Computed values

DFT (r2SCAN) run on amorphous form of InGaZnO₄, O atom (bonded to 2 Ga and 1 Zn; 3.30 Å from the defect) at interstitial H (charge -1; as H on metal; nearest metals Zn at 1.6 Å, In at 2.1 Å, Zn at 2.8 Å, In at 3.0 Å and Ga at 3.3 Å) (remark: such values missed their lab check; a learned potential made the glass; usually not the lowest form at this charge; the sign means little, as η is near 1) finished: C_Q(¹⁷O) = -4.99 MHz, η_Q = 0.98